According to r2SCAN+rVV10, the (001) surface plane of lead titanium tin oxide PbTi2SnO6 (P4mm) (remark: may be polar) has an E_surf of 0.85 J m-2. At the r2SCAN+rVV10 level, the (11-22) surface plane of actinium aluminum nitride AcAlN2 (P3121) shows an E_surf of 1.87 J m-2. At the DFT (PBE) level, the (110) surface of LaAu (Pnma) shows an E_surf of 0.83 J m-2. At the DFT (PBE) level, the (010) surface of KPt (Cmcm) shows an E_surf of 0.17 J m-2. At the r2SCAN+rVV10 level, the Ba1 Ga2 Si1 Te6(100) surface (I222) shows an E_surf of 0.21 J m-2. At the r2SCAN meta-GGA level, the (102) surface of Ca6AlSbO2 (P4/mmm) shows an E_surf of 0.87 J m-2. According to r2SCAN meta-GGA, the intermetallic BaMgPt(102) surface (Pnma) has an E_surf of 0.60 J m-2. At the r2SCAN+rVV10 level, the (11-20) surface of TlScS2 (P3m1) (remark: perhaps lowered by a distortion) shows an E_surf of 0.61 J m-2.